The ligand transfer F* + Si(CH3)3(NMe2) → NMe2* + SiF(CH3)3, which hands NMe2 to a top Al atom (originally bonded to 2 O and 2 F) on surface-fluorinated α-Al2O3(0001), 10.2 F nm⁻² (1.37 nm² cell) was studied in ωB97M-V//r2SCAN+rVV10 (remark: not checked against measurements; the starting site has a lower form), where its pre-reaction adsorption energy, negative for a bound state equals -1.71 eV, its energy of reaction between the separated reactants and the separated products equals -0.32 eV, its ΔE_rxn (separated reactants → adsorbed products, before desorption) equals -0.69 eV and its desorption energy of the product molecule equals 0.37 eV.

Within r²SCAN, the vacancy-lithium pair (V_Zn–Li_Zn) in zinc-blende ZnSe (F-43m) (charge -1, atom: Li with 4 Se at 2.44 to 3.13 Å, part of the defect) is found to have a Li Bader charge q (ground state) of 0.86 e.

The vacancy-nitrogen pair (V_P–N_P) in zinc-blende gallium phosphide (F-43m) (charge -1, C1 symmetry, atom: the defect's N, with 4 Ga as neighbours) was studied in r²SCAN, where its on-site force constant along the stiffest axis (all other atoms fixed) equals 12.1 eV/Å², its on-site force constant along the intermediate principal axis (all other atoms fixed) equals 11.5 eV/Å² and its on-site IFC (softest axis, other atoms fixed) equals 9.20 eV/Å².

Within ωB97M-V//ωB97X-D3(BJ), the homogeneous gas reaction in which Al(C2H5)2Cl and Zn(C2H5)2 swap ligands to yield Al(C2H5)3 and Zn(C2H5)Cl is found to have an Eckart-barrier tunneling enhancement factor at the highest saddle point at 100 °C of 1, an Eckart-barrier tunneling enhancement factor at the highest saddle point at 200 °C of 1, an Eckart-barrier tunneling enhancement factor at the highest saddle point at 300 °C of 1 and an Eckart-barrier tunneling enhancement factor at the highest saddle point at 400 °C of 1.

Within r2SCAN-D4//ωB97X-D3(BJ), the gas-phase protolysis Ti(CH3)(NH2)Cp2 + NH3 → Ti(NH2)2Cp2 + CH4 (remark: the same calculation in ωB97M-V missed its lab check on activation energies) is found to have a H(TS) − H(separated reactants) at 298 K on the singlet (S = 0) surface of 129.0 kJ/mol.

erbium-doped HfO2 in the polar Pca2_1 phase, Er on 6.25% of cation sites with compensating V_O on 1.56% of O sites (clamped to the polar phase's (001) plane at +2% biaxial strain, in its own lowest orientation, one quasi-random Hf30Er2O63 cell) was studied in r2SCAN+rVV10, where its volume per cation site equals 34.15 Å3 and its mean in-plane stress (tensile positive) equals 5.9 GPa.

Within harmonic transition-state theory on optB88-vdW//rev-vdW-DF2, the reaction Si3H8* + Cl* → SiH3SiH2SiH2* + HCl* on Ru/Si-terminated CsCl-type RuSi(110) precovered with 7.2 Cl per nm² (0.97 nm² cell) (remark: the same calculation in rev-vdW-DF2 missed its lab check on clean surfaces' barriers; the surface itself rearranges; the layer rearranges into a higher form than its reference, and a lower one may exist; it may split as it lands; the barrier may be too high, as the path starts above the reactants' lowest state; the barrier may be too low, as DFT didn't follow the whole path) is found to have a log10(k_f/s⁻¹) at 200 °C, per site at unit coverages of -11.7, a log10(k_f/s⁻¹) at 300 °C, per site at unit coverages of -7.2 and a log10(k_f/s⁻¹) at 400 °C, per site at unit coverages of -4.1.

Within r²SCAN, an extra Ni atom in amorphous SiOₓ with x = 1.5 (charge 0, mean over cells) (remark: the glass is a bond-switching model) is found to have a total magnetization at the diffusion saddle point of 0.0 μB, a minimum Ni–neighbour separation at the saddle point of the migration path of 1.96 Å and a strain energy of the glass at the transition state of migration of 1.25 eV.

The band of the antisymmetric Hf-O stretch of O bonded to four Hf (one mode per cell) at the reacting site after the step HfCl3* → HfCl2* + Cl* (earlier: HfCl4 dissociates at its bond to Cl) on bare monoclinic HfO2(-111) (1.3 nm² cell) was studied in r2SCAN+rVV10 (remark: such values missed their lab check in r2SCAN+rVV10; the product may have lower forms; less sure, as it couples to atoms that were held), where its harm. freq. equals 563 cm-1.

Within HISS, a Ga dangling bond (backed by two As and one O) with added O near the interface of Al2O3 on cation-terminated In0.5Ga0.5As(001) (0.4 Å into the In0.5Ga0.5As from interface 1, the upper cation-terminated (001) face of In0.5Ga0.5As against Al2O3) (remark: one site in one model; the site was built around H, so may be tight; a lower structure may be missing; the passivant also bonds to other atoms; not checked against measurements) is found to have a defect passivation energy with a reservoir of O2 molecules and a mid-gap Fermi level in In0.5Ga0.5As (negative for an exothermic reaction) of -2.09 eV and a passivation reaction energy (negative if exothermic) from H2O, releasing H2 (Fermi level at mid-gap of In0.5Ga0.5As) of 0.67 eV.

Within r2SCAN+rVV10, wurtzite AlN with 16.7% In and 16.7% Gd on the cation sublattice (stress-free, one quasi-random Al32In8Gd8N48 cell, lowest unconstrained path found for polarization reversal in 48 formula units) (remark: 4f levels left out) is found to have a V_TS per cation of 25.25 Å3, a c/a ratio at the transition state of 1.623 and a calculated bandgap (at the transition state) of 2.44 eV.

Within r2SCAN+rVV10//rev-vdW-DF2, H/Al3Ta(110) (adatom, Al-terminated surface, preadsorbed I at 5.7 nm⁻²) (1.4 nm² cell) (remark: the same calculation in rev-vdW-DF2 missed its lab check on clean surfaces) is found to have a ΔE_form, H2(g) reference of -0.46 eV and a change in adsorption energy relative to the clean surface (positive = weaker binding) of -0.51 eV.

One impact of a neutral 25 eV Cl atom on rearranged form of bare β-Si3N4(0001) (incident along the normal, aimed at a point 0.1 Å from the highest Si atom, on a line that passes 0.10 Å from Si 0.6 Å below the top and 1.66 Å from N at the top, slab at 0 K) was studied in PBEsol molecular dynamics (remark: not checked against measurements; one trajectory, not a mean), where its Cl projectile depth at deepest penetration (from the topmost host atom, positive downward) equals -0.62 Å and its largest energy transferred to a single slab atom equals 14.77 eV.

the dissociation of adsorbed CH3OH into adsorbed CH3O and H on O-precovered Mo(110) (8.0 O atoms per nm²) (1.12 nm² cell) was studied in RPBE//rev-vdW-DF2 (remark: any barrier to entering the layer is left out), where its E_a,app (from the gas-phase reactant) equals 0.56 eV.

Within ωB97X-D3(BJ), the gas-phase protolysis Pt(MeCp)(CH3)2I + HI → Pt(MeCp)(CH3)I2 + CH4 is found to have an entropy of the singlet transition state for step 2 of 2 relative to the separated reactants at 298 K and 1 bar of -147.4 J/(mol K) and a ZPE correction to the TS enthalpy relative to the isolated reactants (singlet surface, step 2 of 2) of 11.8 kJ/mol.

Within r2SCAN+rVV10, an isolated Co atom on a single MoSe2 layer is found to have an adatom–Se bond length (shortest) at the lowest-barrier diffusion transition state of 2.41 Å, a vertical distance above the clean surface's outermost atom at the saddle of the minimum-barrier hop of 1.77 Å, a Bader charge at the saddle point of the lowest-barrier hop of 0.34 e and an abs(μ_spin) on the adatom (Hirshfeld, easiest-hop saddle) of 2.38 μB.